Task: estimate the GGA-PBEsol result for LaInSiSn (Pmmm) (on the lattice of LaInGaSn).
Answer: density of states within about 0.2 eV of the Fermi level 0.520 states/eV per atom, Drude plasma energy (mean over directions) 6.620 eV and resistivity times mean free path, ρλ (mean over directions) 10.67 10⁻¹⁶ Ω m²

Task: estimate the r2SCAN+D3(BJ) result for YRhCuZn (F-43m) (on the lattice of YRhPdZn).
Answer: density of states within about 0.2 eV of the Fermi level 0.552 states/eV per atom and mean Fermi velocity 5.801 10⁵ m/s